Calculated properties

As measured, bulk GeO2 (hexagonal, quartz type, P3121) has a band gap of 6.6 eV. With r²SCAN, we obtain for α-quartz GeO2(0001) surface (slab thickness = 5.8 Å) a calculated band gap of 2.51 eV.